[r²SCAN+rVV10] BaPd2Sb2 [No. 139]: B = 76 GPa
[r²SCAN and r²SCAN+rVV10] MgCdSn2P4 [I-4]: optical permittivity ε_opt = 9.18, lattice contribution to the static dielectric constant = 2.56, n = 3.03, birefringence Δn = 0.056, sub-gap reflectivity R = 0.254, high-frequency polarizability α∞ = 34.9 Å³ per formula unit
[DFT-r2SCAN] Sr2TbRuO6 [P21/c]: r.m.s. amplitude of vibration of strontium parallel to the a axis at 298 K = 0.087 Å, root-mean-square displacement of strontium atoms along b at 298 K = 0.089 Å, rms thermal displacement of Sr atoms parallel to c at 298 K = 0.088 Å, r.m.s. amplitude of vibration of terbium parallel to the a axis at 298 K = 0.063 Å, root-mean-square displacement of terbium atoms along b at 298 K = 0.062 Å, rms thermal displacement of Tb atoms parallel to c at 298 K = 0.064 Å
[r²SCAN+U] RbVO(PO4) [P212121]: Rb phonon band center = 84 1/cm, V phonon band center = 356 1/cm, P phonon band center = 637 1/cm, O phonon band center = 488 1/cm